Computed values

| Formula | Symmetry | Functional | Density of states within about 0.4 eV of the Fermi level [states/eV per atom] |
|---|---|---|---|
| Pb2SnNb3O9 | P-3m1 | revTPSS | 0.353 |